DFT results

LiBa2CoH6 [P-3m1, No. 164] by DFT-r2SCAN -> in-plane electron effective mass m*ab 3.1 m₀, me* along c 0.43 m₀
K3GdP2S8 [P2_1, No. 4] by r²SCAN+rVV10 -> onset of opposite-spin states below the top of the valence band 0.04 eV, energy of the other spin channel's band edge above the conduction band minimum 0.13 eV
HfMo3Mn8 [P3m1, No. 156] by DFT-r2SCAN -> bulk modulus 119 GPa
LaNiGeN [P4/nmm, No. 129] by DFT-r2SCAN -> Ge–N nearest-neighbor distance 1.92 Å, Ni–Ge nearest-neighbor distance 2.33 Å, La–N nearest-neighbor distance 2.43 Å
La3Fe2Cr2CmO12 [Pmm2, No. 25] by r²SCAN+U -> E_f -2.94 eV/atom
La4RhSe2S [P2/m, No. 10] by r²SCAN+rVV10 -> La 5d orbital occupancy per atom 2.0, barycentre of the filled part of the La 5d band referenced to the Fermi energy -2.80 eV, La 4f orbital occupancy per atom 0.2, barycentre of the filled part of the La 4f band referenced to the Fermi energy -2.42 eV, Rh 4d orbital occupancy per atom 8.3, barycentre of the filled part of the Rh 4d band referenced to the Fermi energy -2.46 eV
ZrMnGa5 [P4/mmm, No. 123] by DFT-r2SCAN -> Mn–Ga nearest-neighbor distance 2.47 Å, nearest-neighbour Ga–Ga distance 2.69 Å, Zr–Ga nearest-neighbor distance 2.92 Å
YNbFe4 [F-43m, No. 216] by DFT-r2SCAN -> nearest-neighbour Fe–Fe distance 2.52 Å, Nb–Fe nearest-neighbor distance 2.96 Å, Y–Fe nearest-neighbor distance 2.96 Å
Ag3SbSe3 [P2_1/c, No. 14] by DFT-r2SCAN -> average Bader volume of Ag 20.7 Å3, average Bader volume of Sb 26.7 Å3, average Bader volume of Se 27.9 Å3
HfTa3B4 [Pmm2, No. 25] by DFT-r2SCAN (remark: metallic, and in good metals electrons carry most of the heat) -> ratio of bulk modulus to shear modulus 1.28, longitudinal sound velocity 6.36 km s⁻¹, S-wave velocity VS 3.93 km s⁻¹, average elastic wave velocity vm 4.34 km s⁻¹, Debye characteristic temperature 570 K, minimum lattice thermal conductivity κ_min 1.5 W/(m K)
C5H6LiN3O3 [P2_1/c, No. 14] by r²SCAN+rVV10 -> E_f -0.58 eV/atom
LaMg2Sb2 [I4/mmm, No. 139] by r²SCAN+rVV10 -> volume 26.7 A^3/atom